1. CH3CH2CH2CH3* → CH3CH2CH2CH2* + H* on Si-terminated TiSi(210) (b < c < a): RPBE//rev-vdW-DF2 (remark: not checked against measurements) reaction energy at infinite separation of the adsorbed species 0.74 eV